First-principles data

AgPdTh₄ in I422 was studied in r2SCAN, where its ΔHf equals -0.28 eV atom⁻¹.
Within r2SCAN, CdHg₂SeTe₂ in P3m1 is found to have a ΔHf of -0.36 eV atom⁻¹.
C₁₆Nb₈SbTi₇ in P-1 (non-spin-polarized) was studied in r2SCAN, where its ΔHf equals -0.61 eV atom⁻¹.
Within r2SCAN, CoCO3 in R-3c is found to have a ΔHf of -1.38 eV atom⁻¹. Experiment gives CoCO3 (R-3c) a formation enthalpy of -713 kJ/mol, or -1.48 eV/atom (298 K).